Calculated properties

Co6Al5CdSi3 in P31m, far pair by HSE06 (remark: doubtful: it includes the strain energy of another functional's geometry) => defect–defect interaction energy (negative if attractive) -0.075 eV